## FeCrMoO$_6$ (P2$_1$/c, no. 14)
r²SCAN+U results
density: 5.24 g/cm³
energy above competing phases: 38 meV/atom

## Cd3SeS2 (Fdd2)
HSE06 hybrid DFT results
theoretical band gap: 1.89 eV

## ScAgC (C2/m, no. 12)
r2SCAN meta-GGA results
density: 5.59 g/cm³
energy above competing phases: 197 meV/atom
cohesive energy: 5.04 eV/atom
states at Fermi level: 0.33 per eV per atom

## Ti$_3$Mn$_2$Si$_3$ (P6$_3$/mcm, no. 193), (10$\bar{1}$2) surface plane
r2SCAN meta-GGA results
work function: 4.32 eV